compound, symmetry, theory, density of electronic states g(E) within roughly 0.2 eV on either side of the Fermi level [states/eV per atom]
Zn2Al3, R-3m, r2SCAN+SOC, 0.329